[HSE06] C3TaTi2(11-20) surface [P-3m1], 9.2 Å thick layer: calculated VBM–CBM gap = 0.0 eV